Calculated properties

At the r2SCAN+rVV10 level, GdThTe₄ in Imm2 shows a net magnetization of 0.00 μB/atom.
According to HSE06, Sn6SiO8 in P63mc has a computed lowest direct bandgap of 2.54 eV, a computed band gap with SOC of 2.52 eV and a computed SOC-corrected minimum direct gap of 2.54 eV.
At the r²SCAN level, Ca₄GeP in P4/mmm shows a C11 of 78.4 GPa, a C12 of 36.7 GPa, a C13 of 14.8 GPa, a C33 of 99.2 GPa, a C44 of 20.1 GPa and a C66 of 43.5 GPa.
At the r²SCAN level, HfRhCuIn in F-43m shows a volume-normalised absorption cross-section of a small spherical particle in water over 400–700 nm of 14 μm²/μm³ and a volume-normalised absorption cross-section of a small spherical particle in water over 700–1350 nm of 5.9 μm²/μm³.